| compound | symmetry | system | functional | remark | result |
|---|---|---|---|---|---|
| AgPtAs | F-43m | - | HSE06 | - | formation energy per atom 0.01 eV/atom |
| RhAl$_{3}$S$_{6}$ | R$\bar{3}$, #148 | uniaxially strained by -0.8% along [0001] | GGA-PBEsol | doubtful | static dielectric constant κ 17.2 |